{"formula": "Pd2Pt3(110) surface", "sg": "No. 139", "case": "7.8 Å thick layer", "xc": "r²SCAN+SOC", "density of states within about 0.2 eV of the Fermi level [states/eV per atom]": 1.470}
{"formula": "Ga5Ge", "sg": "No. 65", "xc": "LDA", "density of states within about 0.2 eV of the Fermi level [states/eV per atom]": 0.355}
{"formula": "Heusler YAu2In", "sg": "Fm-3m", "case": "(110) surface, 9.7 Å film", "xc": "v2-sregTM", "density of states within about 0.2 eV of the Fermi level [states/eV per atom]": 0.575}
{"formula": "BaMg2AuAg", "sg": "I4mm", "xc": "r2SCAN", "density of states within about 0.2 eV of the Fermi level [states/eV per atom]": 0.478}
{"formula": "LaBr2", "sg": "R3m", "xc": "PBEsol+D3(BJ)", "density of states within about 0.2 eV of the Fermi level [states/eV per atom]": 1.450, "mean Fermi velocity [10⁵ m/s]": 1.152}
{"formula": "Mg5Zn", "sg": "P4/mmm", "case": "(110) surface, 4.5 Å film", "xc": "LDA", "density of states within about 0.2 eV of the Fermi level [states/eV per atom]": 0.662}
{"formula": "NiPdCaP2", "case": "(100)-oriented slab, about 8 Å thick, with lanthanum in place of the outermost calcium", "xc": "PBEsol", "density of states within about 0.2 eV of the Fermi level [states/eV per atom]": 0.386}
{"formula": "GaMg2Ge", "sg": "No. 11", "xc": "r²SCAN+SOC", "density of states within about 0.2 eV of the Fermi level [states/eV per atom]": 0.191}
{"formula": "YCu4", "sg": "I4/mmm", "xc": "HSE06", "density of states within about 0.2 eV of the Fermi level [states/eV per atom]": 0.339}
{"formula": "YNi2In", "sg": "P63/mmc", "xc": "HSE12s", "density of states within about 0.2 eV of the Fermi level [states/eV per atom]": 0.492}
{"formula": "Ni6Pd2N(111) surface", "sg": "No. 225", "case": "8.4 Å thick layer", "xc": "BLYP", "density of states within about 0.2 eV of the Fermi level [states/eV per atom]": 1.425}
{"formula": "ScCo4Sn2Ge4", "sg": "I-42m", "case": "(001) surface, 12.4 Å film", "xc": "r²SCAN+rVV10", "density of states within about 0.2 eV of the Fermi level [states/eV per atom]": 0.554}
{"formula": "Sn2TaS6", "sg": "No. 12", "xc": "HSE06+D3(BJ)", "density of states within about 0.2 eV of the Fermi level [states/eV per atom]": 0.145}
{"formula": "Zn5RhY6(010) surface", "sg": "No. 65", "case": "7.4 Å thick layer", "xc": "PBEsol", "density of states within about 0.2 eV of the Fermi level [states/eV per atom]": 0.893}
{"formula": "AgErSi", "sg": "No. 189", "xc": "HSE06", "density of states within about 0.2 eV of the Fermi level [states/eV per atom]": 0.110, "spin polarisation near the Fermi level [%]": 4.33, "largest spin moment on one atom [μB]": 3.029}
{"formula": "Sn2Se3 (tin sesquiselenide)", "sg": "No. 166", "case": "freestanding sheet, 3 monolayers", "xc": "HSE06+D3(BJ)", "density of states within about 0.2 eV of the Fermi level [states/eV per atom]": 0.295}